First-principles data

r2SCAN+rVV10 run on TmWO7P [R-3m] (remark: 4f moments left out) finished: magnetization M = 0.00 μ_B/atom
r2SCAN+rVV10 run on SnSF2 [I-4] finished: magnetization M = 0.00 μ_B/atom